rev-vdW-DF2 run on Sb₂IrAlO₆ [Pmm2, no. 25] finished: heat of formation = -1.4 eV atom⁻¹
vdW-DF-C09 run on A15 Cr₃Pt [Pm3̄n, no. 223], started as Pm-3n (remark: doubtful: it includes the strain energy of another functional's geometry) finished: heat of formation = 0.0 eV atom⁻¹
GGA-PBE run on Ir3Ga [P63/mmc] finished: heat of formation = 0.0 eV atom⁻¹
PET-OMAD-S (machine-learned potential) run on TaTi₂C₂N [P3̄m1, no. 164] finished: heat of formation = -1.2 eV atom⁻¹
RPBE run on V₃O₂F₄ [Pmn2₁, no. 31] (remark: doubtful: it includes the strain energy of another functional's geometry) finished: heat of formation = -2.6 eV atom⁻¹
GGA-PBE run on BaSrHf₂O₆ [Fm3̄m, no. 225] finished: heat of formation = -3.4 eV atom⁻¹
PET-OMat-S (machine-learned potential) run on ordered Ta₀.₅Nb₀.₅C [R3̄m, no. 166] finished: heat of formation = -0.6 eV atom⁻¹
GGA-PBEsol run on CuRhAl [Pmmm, no. 47] finished: heat of formation = -0.3 eV atom⁻¹
GGA-PBEsol run on Mg3Zn2S5 [C2/m] finished: heat of formation = -1.1 eV atom⁻¹
GGA-PBE run on TiV₂Au₅ [Ibam, no. 72] finished: heat of formation = -0.1 eV atom⁻¹
rSCAN run on SrAl₂HfO₆ [P4/mmm, no. 123] (remark: doubtful: it includes the strain energy of another functional's geometry) finished: heat of formation = -3.2 eV atom⁻¹
PET-OMAD-S (machine-learned potential) run on LuLa₄Sc₃Si₄ [C2/m, no. 12] finished: heat of formation = -0.6 eV atom⁻¹
SevenNet-0 (machine-learned potential) run on ordered BiTe₀.₅Se₀.₅ [R3̄m, no. 166] (remark: doubtful: it relaxed to a cell whose proportions differ from the given one's by over 8%) finished: heat of formation = -0.1 eV atom⁻¹
GGA-PBE run on MnFe₂Pt₂Pd₇ [Pmm2, no. 25] finished: heat of formation = -0.2 eV atom⁻¹
MACE-MPA-0 (machine-learned potential) run on δ-TaN finished: heat of formation = -0.9 eV atom⁻¹ [measured: TaN (phase not stated): formation enthalpy -58.2 kcal/mol, or -1.26 eV/atom (298 K)]
GGA-PBE run on ZrSiSe₄ [Cmmm, no. 65] finished: heat of formation = -0.6 eV atom⁻¹
MACE-MPA-0 (machine-learned potential) run on GaInAl₂N₄ [P2/m, no. 10] finished: heat of formation = -0.5 eV atom⁻¹
GGA-PBEsol run on ZrSi [Cmcm] finished: heat of formation = -0.5 eV atom⁻¹ [measured: ZrSi (phase not stated): formation enthalpy -35.3 kcal/mol, or -0.765 eV/atom (298 K)]
r²SCAN run on ScTiH4 [R-3m] (remark: doubtful: it includes the strain energy of another functional's geometry) finished: heat of formation = -0.6 eV atom⁻¹
LDA run on ScB₂N₃ [C2/m, no. 12] (remark: doubtful: the cells may differ in a second way, such as a distortion that only some of them made, so their differences needn't come from the stated change) finished: heat of formation = -1.3 eV atom⁻¹
LDA run on WSeTe [R3m, no. 160] finished: heat of formation = -0.3 eV atom⁻¹
PET-OMat-S (machine-learned potential) run on NiCu₂Al [R3̄m, no. 166] finished: heat of formation = 0.0 eV atom⁻¹
GGA-PBE run on Sn₂Pt₂S₇Se [Cm, no. 8] finished: heat of formation = -0.4 eV atom⁻¹
vdW-DF-C09 run on InSb₃SeTe₅ [Pm, no. 6] finished: heat of formation = -0.2 eV atom⁻¹